First-principles data

HfSi7C8 [Pm] | TPSS | hole effective mass mh* harmonically averaged over directions: 1.310 m0
ScRbH4 [#119] | PBEsol | ΔEf: -0.15 eV atom⁻¹
Al3Nb3C5 [#194] | PBE | density of electronic states g(E) within roughly 0.4 eV on either side of the Fermi level: 0.302 states/eV per atom
TiHfN2 [#187] | PBEsol | lattice constant a: 3.031 Å | unit-cell parameter c: 5.227 Å | density: 10.16 g/cm^3 | mean nearest-neighbour distance: 2.168 Å
CuZrMoO6 [P42nm] | SevenNet-0+D3(BJ) (machine-learned potential) (remark: without LO-TO splitting) | highest Γ-point phonon frequency: 762 cm-1
CuAu-ordered InGaP2 [P-4m2], +1.5% uniaxial strain along [110], other dimensions held | GFN1-xTB (tight binding) | ΔE vs. the undeformed cell: 1.680 meV per atom | longitudinal stress in uniaxial tension (+) or compression (−): 1.497 GPa
Pb3S2Se [#139] | r²SCAN | lattice constant a: 4.276 Å | unit-cell parameter c: 18.12 Å | density: 7.662 g/cm^3 | mean nearest-neighbour distance: 2.979 Å | shortest bond length from Se to its first coordination sphere: 3.024 Å | largest Se–ligand distance in the first coordination shell: 3.080 Å
Au5PdSn2 [Pmm2] | SevenNet-l3i5 (machine-learned potential) (remark: doubtful: it relaxed to a cell whose proportions differ from the given one's by over 8%; without LO-TO splitting) | highest Γ-point phonon frequency: 127 cm-1
α-zinc(II) sulfate, -0.8% uniaxial strain along [010] | PET-OMAD-S+D3(BJ) (machine-learned potential) | ΔE vs. the undeformed cell: 0.185 meV per atom | longitudinal stress in uniaxial tension (+) or compression (−): -0.695 GPa
Ti5Zr3Si8 [#25], at 2 GPa | PBE | largest Si–ligand distance in the first coordination shell: 3.231 Å | volumetric change: -1.683 %
perovskite VSrO3 | LDA | density of electronic states g(E) within roughly 0.2 eV on either side of the Fermi level: 0.337 states/eV per atom
BaZn4Si3 [P4/mmm] | SevenNet-l3i5 (machine-learned potential) | second-order elastic constant C44: 28.60 GPa | Poisson's ratio (Voigt–Reuss–Hill average): 0.331 | polycrystalline longitudinal elastic wave velocity vl: 4.112 km/s | transverse sound velocity vt of the polycrystalline aggregate: 2.065 km/s | ΘD (elastic): 256.3 K
Sn2PbBaO6 [#38], +1.6% biaxial strain in the (001) plane, other dimensions held | HSE06@PBE | calculated min. direct gap: 2.478 eV
B2 RhTi | PBE | density: 8.325 g/cm^3 | mean nearest-neighbour distance: 2.693 Å | lattice constant a: 3.110 Å | mean Ti-site bond distance (CN = 8): 2.693 Å [expt.: a = 3.126 Å (CsCl type, 1273 K, X-ray diffraction); RhTi (phase not stated): density 8.31 g/cm³]
BiAuHg2 [#216] | PW91 | density of electronic states g(E) within roughly 0.2 eV on either side of the Fermi level: 0.535 states/eV per atom | average vF: 7.774 10⁵ m/s
ZnMgO2 [#156], -1% biaxial strain in the (10-10) plane | PBE | ΔE vs. the undeformed cell: 1.464 meV per atom | mean in-plane normal stress in the tension-positive convention: -1.737 GPa
CaIrO3-type gallium sesquioxide | MACE-MPA-0+D3(BJ) (machine-learned potential) | ΔEf: -1.85 eV atom⁻¹ [expt.: Ga2O3 (C2/m): formation enthalpy -256 kcal/mol]
Sc3Y2N5 [#166] | MACE-MPA-0 (machine-learned potential) | ΔEf: -1.83 eV atom⁻¹
AgTh2 [#140] | r²SCAN (remark: without LO-TO splitting) | highest Γ-point phonon frequency: 149 cm-1
D022 zirconium trialuminide [#139] | PBE | min. optical phonon freq. at Γ (imag. as negative): 126.4 cm-1
Ga [R-3m] | r²SCAN | density: 5.344 g/cm^3 | mean nearest-neighbour distance: 2.517 Å | lattice constant a: 6.981 Å | unit-cell parameter c: 18.48 Å | average distance from the Ga site to the atoms in its nearest-neighbour shell: 2.630 Å [expt.: Ga (complex, Cmce): density 5.91 g/cm³ (298 K)]
beta-gallium monosulfide, -1.5% biaxial strain in the (0001) plane | GW (G0W0@PBE) | calculated E_gap: 2.49 eV [expt.: unstrained GaS (P63/mmc): band gap 2.5 eV]
BaMgOS [R3m] | revTPSS | calculated E_gap: 2.64 eV
delafossite copper indium oxide, -3% uniaxial strain along [0001], other dimensions held | PBE | ΔE vs. the undeformed cell: 13.14 meV per atom | longitudinal stress in uniaxial tension (+) or compression (−): -9.707 GPa
gallium mononitride [#194] | r²SCAN | energy relative to wurtzite: 613.5 meV per atom
ZnK6Te4 [#186] | r²SCAN | hole effective mass mh* harmonically averaged over directions: 0.857 m0
InAlO3 [#155], on the lattice of ScInO3 | PBEsol (remark: doubtful) | hole effective mass mh* harmonically averaged over directions: 7.227 m0
AlBN2 [#156], +2% biaxial strain in the (0001) plane | PBEsol | lattice constant a: 2.908 Å | unit-cell parameter c: 4.631 Å | density: 3.222 g/cm^3 | mean nearest-neighbour distance: 1.652 Å | shortest bond length from Al to its first coordination sphere: 1.818 Å | largest Al–ligand distance in the first coordination shell: 1.892 Å
1T-titanium disulphide, +2% biaxial strain in the (0001) plane | r2SCAN+rVV10 | calculated E_gap: 0.25 eV [expt.: unstrained TiS2 (P-3m1): band gap 0.2 eV (approximate, degenerate semiconductor)]
Y6ScGaN8 [P2/m] | PET-MAD-S 1.6 (machine-learned potential) | G_Hill: 98.54 GPa | VRH-averaged elastic modulus E: 244.8 GPa
MoCr2TaCN3 [#156] | WC | electronic DOS g(EF): 0.381 states/eV per atom
zinc blende titanium(III) nitride | revPBE | ΔEf: -1.51 eV atom⁻¹ [expt.: TiN (cubic, Fm-3m): formation enthalpy -338 kJ/mol (298 K)]